Computed values

* W4Rh (R-3m): MACE-MPA-0 (machine-learned potential) lowest optical phonon at the zone centre (negative if imaginary) 29.54 cm⁻¹
* BiSc2AlN4 (Pmmm): rev-vdW-DF2 (remark: doubtful: it includes the strain energy of another functional's geometry) formation energy -1.04 eV per atom